First-principles data

With DFT-r2SCAN, we obtain for an O atom (bonded to 2 In and 1 Zn at 1.91 to 2.10 Å) in low-density amorphous InGaZnO4 (4.75 g/cm³) (defect-free, melt-quenched sample 8) (remark: such values missed their lab check; a learned potential made the glass) a ¹⁷O quadrupole coupling constant (C_Q) of 3.74 MHz and an electric field gradient asymmetry parameter of 0.60. Calculations on the tetragonal P42/nmc phase of Hf0.5Zr0.5O2 with Y (6.25% of cation sites) and Ce (3.12% of cation sites), charge-balanced by vacancies on 1.56% of the O sublattice (zero stress, one Zr15Hf14Y2CeO63 special quasirandom structure (SQS)) with r2SCAN+rVV10 (remark: not checked against measurements) yield a direction-averaged optical permittivity of 4.94. With transition-state theory on rev-vdW-DF2//r2SCAN+rVV10 (no better than guessing on published processes), we obtain for the initial uptake of bis(tert-butylimido)bis(dimethylamido)molybdenum after the inhibitor 3-hexyne (100 Pa; a layer with a one-molecule gap in each cell wherever it stays) on uncovered Mo(110) vs. NH2/NH-terminated amorphous Si3N4 (4.3 and 4.3 per nm² respectively) (under 10 Pa of precursor) (remark: this method missed its lab check on sticking probabilities; first steps on ideal surfaces, not a film's selectivity; one patch of a glass that a learned potential made; the slab has a lower form; this approach missed its lab check on selectivity; uptake on Mo(110) is rough) a log10 of the ratio of the uptake rate on Mo(110) to that on Si3N4 at 150 °C of -30.4, a log10 of the ratio of the uptake rate on Mo(110) to that on Si3N4 at 250 °C of -25.0 and a log10 of the ratio of the uptake rate on Mo(110) to that on Si3N4 at 350 °C of -21.4. Calculations on (Ca, Zr)-codoped AlN in the rocksalt structure (25% and 25% of cation sites, respectively) (zero stress, one Al24Ca12Zr12N48 special quasirandom structure (SQS)) with HSE06 on r2SCAN+rVV10 geometries (remark: not checked against measurements) yield a VBM relative to wurtzite, aligned at the anions of -0.22 eV and a conduction band edge position relative to the wurtzite conduction band edge, aligned at the anions of -0.27 eV. Calculations on the vapor-phase elimination of atomic Cl from AlCl(SH) to give Al(SH) with CCSD(T)//ωB97X-D3(BJ) (remark: not checked against measurements) yield a D_0 of 3.26 eV. Calculations on Sn_La in hexagonal lanthanum oxide (lowest-energy configuration for each charge state) with DD-r2SCAN (remark: not checked against measurements) yield a lowest principal value of the force dipole tensor at defect charge q = -1, Fermi level at the top of the valence band (positive when it dilates the crystal) of 0.5 eV, an intermediate principal value of the elastic dipole tensor (positive = expansive) for charge state -1, Fermi level at the VBM of 2.2 eV and a largest eigenvalue of the defect force-dipole tensor at charge -1, with the Fermi level at the valence band edge (positive when the defect expands the lattice) of 2.2 eV. Calculations on an ordered monolayer of the phosphonic acid C4H11O3P (R-PO(OH)2 → RPO3H* + ½ H2, R = butyl) on bare W(110) (3.54 molecules per nm², 1 per cell) with optB88-vdW on rev-vdW-DF2 geometries (remark: not checked against measurements; noisy by about 0.05 eV) yield a bare-surface work function Φ0 of 5.06 eV. Calculations on O_N in disilicon dinitride oxide (Cmc21) (charge +1, C1 symmetry, atom: the defect's O, with 3 Si as neighbours) with DFT-r2SCAN yield a largest eigenvalue of the on-site force-constant matrix (all other atoms held fixed) of 25.2 eV/Å², an on-site force constant along the intermediate principal axis (all other atoms fixed) of 23.2 eV/Å² and an on-site force constant along the softest direction (all other atoms fixed) of 8.61 eV/Å². Calculations on vacancy-mediated migration of Au in dimolybdenum nitride (I41/amd) (at a Mo lattice site with a paired Mo vacancy, rich limits bounded by the pure elements or by spontaneously forming vacancies, no competing compounds included) with DFT-r2SCAN (remark: this method missed its lab check; the host's order may not be its lowest; the perfect host can distort, which makes this less sure; may not be converged with the cell's size; diffusion in real samples may be far faster) yield a Mo-rich activation energy for diffusion via equilibrium vacancies of 2.50 eV and a N-rich activation energy for diffusion via equilibrium vacancies of 2.48 eV. With ωB97M(2)//PBE0-D3(BJ), we obtain for the gas-phase reaction TiCl3(NHEt) → TiCl3(NH2) + C2H4 (remark: not checked against measurements) an enthalpy of reaction at 298 K of 88.8 kJ mol⁻¹. With scalar-relativistic CCSD(T), we obtain for a free pair of neutral aluminum and arsenic atoms (ΔE = E_pair − ΣE_atom, lowest electronic state identified) (remark: not checked against measurements) a pair potential V(r) at r = 1.1 Å of 45.77 eV, a pair potential V(r) at r = 1.2 Å of 30.77 eV, a pair potential V(r) at r = 1.3 Å of 20.48 eV, a pair potential V(r) at r = 1.4 Å of 13.22 eV, a pair potential V(r) at r = 1.5 Å of 8.089 eV and a pair potential V(r) at r = 1.6 Å of 4.509 eV. Calculations on a free-standing (011) film of 16 cation layers cut from polar orthorhombic (Pca21) ZrO2 (polar axis c, bare, faces named by its polarization as cut) with r2SCAN+rVV10 (remark: not checked against measurements; the film left that phase as it relaxed, and what it became depends on the search; the k-mesh can miss a band edge) yield an ionization potential of the positively poled surface of 6.17 eV, a VBM depth below the vacuum level of the negative polar face of 6.17 eV, an E_vac − E_CBM at the positive polar face of 2.04 eV, an EA (negative polar face) of 2.04 eV and a theoretical band gap Eg (counting any surface states) of 4.13 eV. Calculations on the aqueous conversion of [Ce(C6H4O2)(H2O)7]⁺ (tricapped trigonal prismatic, doublet, ligand bound by 2 phenolic O) to [Ce(C6H4O2)(H2O)7]⁺ (dodecahedral, doublet, ligand bound by 1 phenolic O) (ligand, in any protonation state: catecholate) with ωB97M-V/SMD//B3LYP-D4 with no outer waters (remark: not checked against measurements) yield a ΔG° at 25 °C of 19.6 kJ mol⁻¹. With HSE06+D3(BJ), we obtain for a terminal O atom attached to only one Al near the a-Al2O3/monolayer WSe2 heterointerface (d_int = 1.2 Å (in a-Al2O3, from interface #2)) (remark: one site in one model; one charge is only metastable; the defect moves or rebonds away from this site; this method missed its lab check) a (0/-1) charge transition level above the VBM of monolayer WSe2 of -1.31 eV, a transition level below conduction band of monolayer WSe2 (0/-1) of 3.06 eV, a (0/-1) charge transition level above the VBM of amorphous Al2O3 of 0.91 eV and an energy from the 0/-1 transition level up to the amorphous Al2O3 CBM of 4.53 eV. Calculations on Ti–N bond cleavage in Ti(OH)3-NH2 (a cluster model of the oxidized titanium nitride surface) by F⁻ in aqueous solution (3 added explicit waters, c(etchant) = 1 mol/L, via initial addition of the new group to the metal) with r2SCAN-D4/SMD//B3LYP-D4 (remark: this method missed its lab check; the change with temperature is unreliable; the metal has fewer neighbors than in many solids, so may react far more easily than its film; the metal may hold too few waters; ωB97M-V's barriers on metals are below measured ones) yield a common logarithm of the transition-state theory (TST) rate per bond per second in 1 molar etchant at 80 °C of 9.5. With DFT-PBEsol, we obtain for O migration by the interstitial mechanism in wurtzite AlN (P63mc) (path: the lowest for long-range travel, charge 0) (remark: not checked against measurements) a migration energy barrier of 1.59 eV, a migration volume (positive if pressure raises the barrier) of 0.9 Å³, a strain derivative of the migration barrier for biaxial strain in the (001) plane (tensile positive) of -122 meV/%, a lower limit over orientations of the slope of hopping barrier versus tensile strain, uniaxial loading along [100] of -63 meV/% and a largest (most positive) strain coefficient of the migration energy among orientations, under uniaxial tension along [100] of -2 meV/%. Calculations on the aqueous oxidation of the Ge-Ge bond of GeH2(GeH3)-GeH3 (a cluster model of germanium) by ClO⁻ (3 further explicit waters, etchant at 1 mol/L, one-step oxidation) with LC-ωPBE-D3(BJ)/SMD//B3LYP-D4 (remark: this method missed its lab check; the change with temperature is unreliable; ωB97M-V's barriers for Ge and SiGe are far above those from measured etch rates) yield a common logarithm of the transition-state theory (TST) rate per bond per second in 1 molar etchant at 80 °C of -12.5. Calculations on an In atom (neighbours O at 2.04, 2.12, 2.23, 2.25 and 2.46 Å; H at 1.96 Å; nearest metal Ga at 3.00 Å; 1.96 Å from the defect) at interstitial H (charge -1; as H on metal; nearest metals In at 2.0 Å, In at 2.0 Å, In at 2.8 Å, In at 2.9 Å and In at 3.0 Å) in amorphous 3:1:1 indium-gallium-zinc oxide with DFT-r2SCAN (remark: not checked against measurements; a learned potential made the glass; usually not the lowest form at this charge; includes a lasting rearrangement of the glass; without the cell's charged background, about 0.2 eV higher per unit of positive charge; with the core hole its sign may differ) yield an In 1s binding energy shift in the initial-state approximation, relative to the In mean in the pristine film of -0.09 eV and an initial-state In 1s core-level shift (CLS) from the same atom's binding energy in the pristine structure of -0.04 eV. Calculations on H_i defect in amorphous In-Zn oxide, cation ratio In:Zn = 1:2 (S2 (156-atom structural model)) with HISS + transition-state theory with r2SCAN prefactors (remark: a learned potential made the glass; the activation energy is too high, to judge by measurements; corrected for the glass's own relaxation) yield a log₁₀(D / cm² s⁻¹) in charge state +1 at 100 °C of -20.0, a log₁₀(D / cm² s⁻¹) in charge state +1 at 200 °C of -15.9, a log₁₀(D / cm² s⁻¹) in charge state +1 at 300 °C of -13.3 and a log₁₀(D / cm² s⁻¹) in charge state +1 at 400 °C of -11.5. With r2SCAN+rVV10, we obtain for a slab model of the tetragonal Hf0.5Zr0.5O2 (001) surface (P42/nmc, free-standing, 6 cation layers) (1 NH3 adsorbed on each side of the slab per 26 Å² cell, Hf and Zr on alternating planes, indexed to a 3.6 × 3.6 × 5.2 Å bulk cell) (remark: not checked against measurements) a ΔE_bulk of the parent phase relative to the m-phase (P21/c) of 94.5 meV per cation. Calculations on gaseous CH3NCH2 (10 Pa in 100 Pa N2) with unimolecular rate theory on ωB97M(2)//PBE0-D3(BJ) (remark: the same calculation in ωB97M-V missed its lab check on main-group rates; faster routes may be missing) yield a log10 of an upper bound on the total one-step unimolecular decomposition rate in s⁻¹ at 100 °C of -26.0, a log10 of an upper bound on the total one-step unimolecular decomposition rate in s⁻¹ at 200 °C of -17.2, a log10 of an upper bound on the total one-step unimolecular decomposition rate in s⁻¹ at 300 °C of -11.6, a log10 of an upper bound on the total one-step unimolecular decomposition rate in s⁻¹ at 400 °C of -7.7 and a lower bound on the temperature at which the total one-step unimolecular decomposition rate reaches 0.01 s⁻¹ of 645 °C. Calculations on the (112) facet of tetragonal WSi2, Si-terminated, with adsorbed N(CH3)2 (simulation cell of 1.24 nm² in the surface plane) with RPBE//rev-vdW-DF2 (remark: not checked against measurements; the surface itself rearranges; a forced packing, past saturation) yield an adlayer formation energy per adsorbate at 7.2 nm⁻², from CH4(g), NH3(g) and H2(g) of 3.47 eV. With r2SCAN-D4//ωB97X-D3(BJ), we obtain for the gas-phase ion-pair formation e⁻ + TaO(OMe)2 → Ta(OMe)2⁺ + O⁻ + e⁻ (remark: not checked against measurements; a ground state's spin is unsure) a 0 K thermochemical limit for the reaction of 12.89 eV. Calculations on an Al atom (in AlCl3; bonded to 3 Cl, and to O of the surface; one of 2 alike) of reacted Al2Cl6 (split into 2 × AlCl3 (on O)) on (101) surface of α-cristobalite SiO2 with a single-silanol density of 4.9 nm⁻² (adsorption density 0.61 nm⁻²) with r2SCAN on r2SCAN+rVV10 geometries (remark: other products may be lower) yield a ground-state partial charge on Al from Bader analysis of 2.41 e, an Al Bader charge (core-hole state, incl. hole charge) of 2.64 e, a ΔN_Bader of the adsorbate (core-hole state minus ground state, overestimates charge transfer) of 0.12 and a max–min spread in initial-state Al 2p3/2 chemical shifts among like atoms of 0.07 eV. With HSE06 ΔSCF, we obtain for the mean line of the regular O atoms inside the amorphous HfO2 in a stack of HfO2/SiO2 on Si(001) (model 2) (remark: one small model of the interface; includes this model's interface dipole) a ΔBE(O 1s) vs. the interior mean of the a-SiO2 on the channel's top surface of -1.71 eV. Calculations on the gas-phase reaction TiH(NMe2)3 → Ti(NMe2)3 + H with ωB97M-V//PBE0-D3(BJ) (remark: not checked against measurements) yield a BDE at 298 K of 278.6 kJ mol⁻¹, a reaction Gibbs free energy at 298 K and 1 bar of 243 kJ mol⁻¹, a reaction Gibbs free energy at 500 K and 1 bar of 219 kJ mol⁻¹ and a reaction Gibbs free energy at 700 K and 1 bar of 195 kJ mol⁻¹. Calculations on the aqueous oxidation of the Si-Si bond of SiHF2-SiH3 (a cluster model of silicon) by peracetic acid (3 further explicit waters, etchant at 1 mol/L, multistep oxidation) with PBE0-D3(BJ)/SMD//B3LYP-D4 (remark: this method missed its lab check) yield a free energy of activation ΔG_act (25 °C, max. rise from reactants or any prior minimum) of 43.0 kJ mol⁻¹ and a common logarithm of the transition-state theory (TST) rate per bond per second in 1 molar etchant at 25 °C of 5.3. With rev-vdW-DF2, we obtain for an ordered monolayer of the carboxylic acid C13H26O2 (R-COOH → RCOO* + ½ H2, R = dodecyl) on bare Au(111) (4.58 molecules per nm², 1 per cell) (remark: not checked against measurements; without the herringbone reconstruction) a grafting energy per molecule from the vapour onto the ungrafted surface (favourable when negative) of -0.68 eV, an area-normalized reaction energy with respect to the uncoated substrate and the vapor (negative values favorable) of -3.1 eV/nm² and a bare-surface work function Φ0 of 5.44 eV. Calculations on the B-C interstitial pair in copper (Fm-3m) (supercell, N_sites = 108) with RPBE on rescaled r2SCAN geometries (remark: not checked against measurements; the lone B has another site of nearly the same energy) yield a maximum binding energy among the configurations examined (attraction positive) of 0.330 eV. Calculations on the ion-pair process e⁻ + GeH2(AsH3) → [GeH2]⁻ + [AsH3]⁺ + e⁻ (gas phase) with B2GP-PLYP-D3(BJ)//ωB97X-D3(BJ) (remark: not checked against measurements) yield a 0 K thermochemical limit for the reaction of 9.36 eV. Calculations on boron nitride (F-43m) (under (111)[1-10] shear, all other stress components relaxed) with HSE06 on r2SCAN geometries (remark: on a coarse k-mesh that may miss the band edges) yield an energy gap Eg at the strain of maximum r2SCAN stress of 2.12 eV. With RPBE ΔSCF on r2SCAN+rVV10 geometries, we obtain for a C atom (bonded to 3 H and N; one of 8 alike) of intact adsorbed Zr(NMe2)4 on uncovered (111) face of iridium (adsorption density 0.98 nm⁻²) (remark: its lab check passed, but had no case like this) a C 1s core-level binding energy (CLBE, Fermi-level reference, aligned to one measured peak) of 284.66 eV.